Calculated properties

Within rev-vdW-DF2, Ru(C6H6)(chd) adsorbed on Ru(10-15) precovered with 11.8 H per nm² (1.69 nm² cell, chd: 1,3-cyclohexadiene) (remark: an adsorbate's ring lies on the surface, and has nearly left its metal) is found to have a q_ads (Bader) of -0.14 e. A Ga atom (bonded to 5 O; 2.06 Å from the defect) at an O vacancy with one H 4.4 Å away (charge +1; as H on metal; the missing O was bonded to 1 In and 2 Ga; the metals nearest to the vacant site are Ga at 2.1 Å, Ga at 2.5 Å, In at 2.7 Å, In at 3.1 Å and Ga at 3.2 Å) in amorphous oxide of In and Ga in the atomic ratio 2:1 was studied in HSE06 on r2SCAN geometries (remark: such values missed their lab check; a learned potential made the glass; the sign means little, as η is near 1), where its C_Q(⁷¹Ga) equals -10.1 MHz. Within ωB97M-V//ωB97X-D3(BJ), the gas-phase protolysis Mo(N(CH3)2)4 + N2H4 → Mo(N(CH3)2)3(NH2NH) + HN(CH3)2 is found to have a κ_Eckart (highest TS, 100 °C) of 2.8, a κ_Eckart (highest TS, 200 °C) of 1.9, a κ_Eckart (highest TS, 300 °C) of 1.5 and a κ_Eckart (highest TS, 400 °C) of 1.4. Within LAK on r2SCAN geometries, a Zn atom (bonded to 4 O; 3.83 Å from the defect) at an O vacancy (charge +2; the missing O was bonded to 2 In and 2 Zn; nearest metals Zn at 1.8 Å, In at 2.3 Å, In at 2.3 Å, Zn at 2.8 Å and Ga at 3.3 Å) in non-crystalline In–Ga–Zn oxide with [In]:[Ga]:[Zn] = 1:1:2 (remark: such values missed their lab check; a learned potential made the glass) is found to have an electric quadrupole interaction constant C_Q(⁶⁷Zn) of 6.5 MHz. HfO2:S in the polar Pca21 orthorhombic phase, 6.25% anion-site substitution (zero stress, Hf32O60S4 supercell, homogeneous polarization switching via the tetragonal phase) was studied in HSE06 on r2SCAN+rVV10 geometries (remark: not checked against measurements; the tetragonal structure is distorted), where its ΔEsw (switching barrier) equals 100.4 meV per formula unit. The Si_Ga-V_Ga associate in ZB GaAs (charge -2, Cs symmetry, local vibrational mode: the 3rd highest of 3) was studied in RPBE at r2SCAN's lattice, where its vibrational wavenumber in the harmonic approximation using a cell with 64 sites and a single k point equals 350 cm-1. Within LAK on r2SCAN geometries, an O atom (bonded to 1 Ga and 3 Zn at 1.84 to 2.32 Å) in amorphous oxide of Ga and Zn in the atomic ratio 1:5 (quenched sample no. 3, free of defects) (remark: such values missed their lab check; a learned potential made the glass) is found to have a C_Q (e²qQ/h) of ¹⁷O of 3.95 MHz. Within r2SCAN meta-GGA, the Mg_C-N_C associate in cubic diamond (C) (most stable geometry for each charge state) is found to have a lowest eigenvalue of the elastic dipole tensor in charge state 0 (positive for lattice expansion) of 23.2 eV, a middle principal value of the elastic dipole tensor Pij at q = 0 (positive = expands the crystal) of 31.0 eV and a largest eigenvalue of the defect force-dipole tensor at charge 0 (positive when the defect expands the lattice) of 31.2 eV. Within harmonic transition-state theory on optB88-vdW//rev-vdW-DF2, the reaction Mo((CH3)3CN)2(N(CH3)2)2* → Mo(CH3C(CH2)(CH3)N)((CH3)3CN)(N(CH3)2)2* + H* on Mo(321) precovered with 7.8 H per nm² (in-plane cell area 1.67 nm²) (remark: the same calculation in rev-vdW-DF2 missed its lab check on clean surfaces' barriers; may be too fast, as any rise to the separated fragments isn't counted) is found to have a log10 kf(200 °C) in s⁻¹ of 6.9, a log10 kf(300 °C) in s⁻¹ of 7.9, a log10 kf(400 °C) in s⁻¹ of 8.6 and a log10 of the probability of reaction per impinging gas molecule at 300 °C, provided the layer does not block it of 0.0. Within LC-ωPBE-D3(BJ)/SMD//B3LYP-D4, the WO2(OH)-NHWO2OH + H3PO4 reaction in water (W–N cleavage, cluster model of an oxidized W nitride surface) (3 additional explicit waters, etchant concentration 1 mol/L, via initial coordination of the entering group to the metal) (remark: this method missed its lab check; includes the metal's uptake of water; the metal may hold too few waters; forms with a further bridge, which can be much lower, were left out) is found to have a free energy of the pre-reaction complex with respect to the isolated reactants at 25 °C of -51.4 kJ/mol, a first transition-state free energy with respect to infinitely separated reactants (tungsten–oxygen bond formation and hydrogen transfer, 25 °C) of -30.1 kJ/mol, a G_rel of the 1st intermediate (intact bond, new metal-bound group other than H2O, T = 25 °C, referenced to separated reactants) of -77.2 kJ/mol, a relative free energy of TS2 at 25 °C (W-O bond formation, separated reactants taken as zero) of -54.1 kJ/mol, a relative Gibbs energy ΔG of INT2 (bond uncleaved, incoming non-water group bound to the metal, 25 °C, separated reactants as zero) of -69.4 kJ/mol and a product-complex free energy at 25 °C, referenced to the free reactants of -125.3 kJ/mol. wet-chemical oxidation of the Ge-Ge bond in the germanium model cluster Ge(GeH3)2(OH)-GeH3 by aqueous H2O2 containing NH3 (3 extra explicit water molecules, etchant 1 M with components pre-complexed, non-lowest alternative, concerted one-step oxidation) was studied in r2SCAN-D4/SMD//B3LYP-D4 (remark: this method missed its lab check; ωB97M-V's barriers for Ge and SiGe are far above those from measured etch rates), where its Gibbs free energy of activation ΔG‡ at 25 °C for the greatest climb from the reactants or any previously reached minimum equals 61.8 kJ/mol. Within r2SCAN meta-GGA, an In atom (with a share of the trapped electrons; neighbours O at 2.16, 2.19, 2.24, 2.28 and 2.30 Å; nearest metal In at 3.06 Å; 2.09 Å from the defect) at an O vacancy with one H 2.8 Å away (charge -1; as H on metal; the missing O was bonded to 4 In; the metals nearest to the vacant site are In at 1.8 Å, In at 2.1 Å, In at 2.1 Å, In at 2.6 Å and In at 3.7 Å) in amorphous In2O3 (remark: such values missed their lab check, which had only other elements; a learned potential made the glass; it may ionize in a larger cell; metals trap two of the electrons, and in HSE06 such forms are almost never as stable as charge +1) is found to have a C_Q(¹¹⁵In) of 142 MHz and an EFG asymmetry parameter η of 0.62. Within HSE06 hybrid DFT, the C_Si-Sc_Si associate in 4H-SiC [P63mc] (most stable geometry for each charge state) (remark: its two charges lie on unlike sites or axes; not checked against measurements) is found to have a CTL (+1/0) referenced to the valence band edge, cell volume changed hydrostatically by -1.5% of 0.360 eV, a CTL (+1/0) referenced to the valence band edge, cell volume changed hydrostatically by +1.5% of 0.155 eV, a (+1/0) charge transition level above the VBM at -2% biaxial strain in the (001) plane of 0.559 eV, an ε(+1/0) − E_VBM for the lowest-energy orientation under [100] uniaxial stress at -1% strain of 0.203 eV and an ε(+1/0) − E_VBM for the lowest-energy orientation under [100] uniaxial stress at +1% strain of 0.113 eV. Vanadium at the Hf position in zircon-type HfSiO4 (charge 0, spin 1/2, about D2d symmetry, nucleus: O with 1 Si at 1.63 Å, 1 Hf at 2.11 Å and 1 V at 2.17 Å, 2.17 Å from the atom with the most spin, mean of 4 alike) was studied in HSE06 hybrid DFT, where its ¹⁷O principal hyperfine coupling constant (smallest in magnitude) equals 2.13 MHz, its intermediate-magnitude principal value of the ¹⁷O hyperfine tensor equals 2.97 MHz, its principal component of A(¹⁷O) with the largest absolute value equals 14.0 MHz and its core contribution to the ¹⁷O Fermi contact term equals -3.60 MHz. F⁻-mediated scission, with NH4⁺ present, of the Ge-Ge σ bond in Ge(GeH3)3-GeH3 in water (cluster model of germanium) (3 additional explicit water molecules, 1 M preassociated etchant, direct pathway without adduct formation) was studied in ωB97M-V/SMD//B3LYP-D4 (remark: this method missed its lab check; no saddle was found, so a constrained structure stands in for it), where its ΔG‡ of the first step (concerted Ge–F formation and Ge–Ge cleavage) measured from the separated reactants at 25 °C equals 147.4 kJ/mol. a dangling bond on a Ge atom back-bonded to three Ge atoms, with O added, near the interface between GeO2 and Ge(001) (d_int = 1.4 Å (in Ge, from interface #2)) was studied in HSE06 hybrid DFT (remark: one site in one model; the site was built around H, so may be tight; a lower structure may be missing; the passivant also bonds to other atoms; not checked against measurements), where its ΔE_pass (molecular O2 reference, EF at Ge midgap, negative if exothermic) equals -1.89 eV and its defect passivation reaction energy from H2O evolving H2, exothermic negative, EF at midgap of Ge equals 0.73 eV. Within r2SCAN meta-GGA, C_i migration in TiSi2 [Cmcm] (highest TS for [001] diffusion, C coordination: 3 Si + 1 Ti) (remark: rough, from a coarse k-mesh) is found to have a relaxation volume of 12.9 Å³. An O atom (bonded to 2 Ga and 1 Zn; 3.24 Å from the defect) at an O vacancy (charge +2; the missing O was bonded to 2 Ga and 2 Zn; nearest metals Ga at 1.9 Å, Zn at 2.2 Å, Zn at 2.3 Å, Ga at 3.3 Å and Zn at 3.6 Å) in amorphous oxide of Ga and Zn in the atomic ratio 1:1 was studied in r2SCAN meta-GGA (remark: not checked against measurements; a learned potential made the glass; includes a lasting rearrangement of the glass; without the cell's charged background, about 0.2 eV higher per unit of positive charge; with the core hole its sign may differ), where its initial-state O 1s binding energy relative to the average for oxygen in the defect-free film equals -0.52 eV and its initial-state chemical shift of the O 1s XPS binding energy from the same atom's defect-free value equals -0.64 eV. Pca2₁ ZrO2 with 3.12% La on cation sites and 1.56% H on anion sites (unstressed, disorder represented by a single Zr31LaO63H quasirandom cell) was studied in DFT-LDA (remark: not checked against measurements), where its Hill bulk modulus, BH equals 218 GPa and its shear modulus G (VRH) equals 106 GPa. Within r2SCAN meta-GGA, a silicon dangling bond backed by two Si and one Ge near the interface of HfO2/SiO2 on Si0.75Ge0.25(001) biaxially strained to Si (0.4 Å into the Si0.75Ge0.25 from interface 1, the upper (001) face of Si0.75Ge0.25 against SiO2, total charge 0, reaction: Si• + HCl → Si-Cl + H) (remark: one path at one site in one model; the released atom ends up bonded, not free; an end point may not be fully relaxed; not checked against measurements) is found to have a forward activation energy of 1.24 eV. Within PBEsol with a finer k-mesh on r2SCAN+rVV10 geometries, (0001)-oriented wurtzite Al0.67Sc0.33N between shorted (110)-oriented molybdenum electrodes (8 cation planes thick, ordered alloy with zigzag chains of the rarer cation, bcc Mo strained to fit the film, abrupt single-domain model, with 1/3 N removed for each outermost cation at its top interface, at the top electrode) (remark: the same calculation in r2SCAN+rVV10 missed its lab check; includes any change in the interface's bonding) is found to have a change in electron Schottky barrier height on polarization reversal (P away from minus toward the electrode) of -0.16 eV. Within DD-RSH-CAM, Ag on Hf's site in HfZrO4 [Cmmm] is found to have a closest silver–oxygen distance, charge state +1 of 2.01 Å, a silver displacement from the lattice site in the +1 charge state of 0.00 Å, a closest silver–oxygen distance, charge state -1 of 2.14 Å, a silver displacement from the lattice site in the -1 charge state of 0.00 Å, a closest silver–oxygen distance, charge state -2 of 2.16 Å and a silver displacement from the lattice site in the -2 charge state of 0.00 Å. anatase TiO2:La,Cl (1 La replacing Ti, 1 Cl replacing O, 16-formula-unit cell) (lowest-energy configuration found, zero stress, space group P1, axes of the ideal anatase cell with a ≤ b) was studied in r2SCAN+rVV10 (remark: not checked against measurements; the cell is polar, so this may be a frozen ferroelectric's response; includes local shifts around the defects), where its ionic dipole moment per unit volume from formal charges equals 11.6 μC/cm². Within binary-encounter-Bethe (BEB) theory on G0W0 levels//ωB97X-D3(BJ), gaseous BiF2 (name: bismuth difluoride) (remark: this method missed its lab check) is found to have a maximum total electron-impact ionization cross section of 6.60 Å². The point defect K_i in trigonal YOF was studied in HSE06 hybrid DFT (remark: this charge state isn't settled), where its closest potassium–fluorine distance, charge state -2 equals 2.36 Å and its closest potassium–fluorine distance, charge state -3 equals 2.35 Å. aluminum and gadolinium co-doped monoclinic HfO2 (P21/c) on 6.25% and 6.25% of cation sites respectively, with 3.12% of O sites vacant for charge compensation (unstressed, disorder represented by a single Hf28Al2Gd2O62 quasirandom cell) was studied in HSE06 on r2SCAN+rVV10 geometries (remark: not checked against measurements; the polar phase is strongly distorted), where its ΔE relative to the polar Pca2_1 phase equals -52.2 meV per formula unit. An O atom (bonded to 1 In, 1 Ga and 1 Zn; 3.82 Å from the defect) at an O vacancy holding one H (charge +1; as H on metal; the missing O was bonded to 1 In and 2 Zn; nearest metals Zn at 1.9 Å, In at 1.9 Å, Zn at 1.9 Å, Ga at 3.5 Å and Ga at 3.7 Å) in non-crystalline In–Ga–Zn oxide with [In]:[Ga]:[Zn] = 1:2:1 was studied in LAK on r2SCAN geometries (remark: such values missed their lab check; a learned potential made the glass; includes a lasting rearrangement of the glass), where its C_Q (e²qQ/h) of ¹⁷O equals 4.62 MHz. Within r2SCAN meta-GGA, the point defect Na_Zn in MgZn7Se8 [F-43m] (ordered alloy, 24g site, CN = 4 (Se), mean bond 2.46 Å) is found to have a closest sodium–selenium distance, charge state 0 of 2.63 Å and a sodium displacement from the lattice site in the 0 charge state of 0.11 Å. the reaction Ta((CH3)3CN)(N(CH3)2)2(NH)* + H* → Ta((CH3)3CN)(N(CH3)2)(NH)* + HN(CH3)2* on N-terminated ε-TaN(10-11) was studied in harmonic transition-state theory on rev-vdW-DF2 (remark: this method missed its lab check on barriers), where its log10(kf/s⁻¹) at 200 °C, per site at unit coverages equals -8.2, its log10(kf/s⁻¹) at 300 °C, per site at unit coverages equals -4.5, its log10(kf/s⁻¹) at 400 °C, per site at unit coverages equals -2.0 and its log10 of the site-normalized backward rate constant in s⁻¹ at unit coverages, 300 °C equals -8.4. Within r2SCAN+rVV10, (0001)-oriented wurtzite Al0.67Sc0.33N between shorted (111)-oriented aluminum electrodes (8 cation planes thick, ordered alloy with zigzag chains of the rarer cation, fcc Al strained to fit the film, abrupt single-domain model, polarized from bottom to top, with one N vacancy in the layer of cation plane 4 from the bottom, one per 55 Å², neutral cell, planes counted from the interface that the polarization points away from) (remark: not checked against measurements; an electrode reconstructed) is found to have a band shift due to the defect at cation plane 1, relative to EF of -0.17 eV, a band shift due to the defect at cation plane 2, relative to EF of -0.35 eV, a band shift due to the defect at cation plane 3, relative to EF of -0.57 eV, a band shift due to the defect at cation plane 4, relative to EF of -0.84 eV, a band shift due to the defect at cation plane 5, relative to EF of -0.51 eV and a band shift due to the defect at cation plane 6, relative to EF of -0.34 eV. a single W adatom on Ir(111) under 1.5% of biaxial tension was studied in r2SCAN+rVV10, where its dTS(ad–Ir), shortest, lowest-barrier hop equals 2.28 Å, its height above the topmost atom of the clean surface at the saddle point of the lowest-barrier hop equals 1.65 Å, its q_Bader(TS), lowest-barrier hop equals 0.85 e and its adatom local spin magnetic moment, magnitude, by Hirshfeld analysis at the saddle of the minimum-barrier hop equals 0.00 μB. Within r2SCAN on r2SCAN+rVV10 geometries, one N2 molecule in amorphous phase of Sc2O3 (at one cell's bottleneck, in a ring of 5 Sc and 5 O atoms, centred 1.63 Å from the nearest atom of the undisturbed glass, closest contact N to O 2.22 Å) (remark: not checked against measurements; a learned potential made the glass; bonds of the glass change; for the intact gas, which may also react with the glass; a lower path may be missing) is found to have an overall permeation barrier along the optimal minimum-energy path (MEP) through the glass, referenced to the isolated gas species of 4.92 eV and an Ea for diffusion (highest transition state on the easiest route through the glass vs. the most stable site) of 2.75 eV.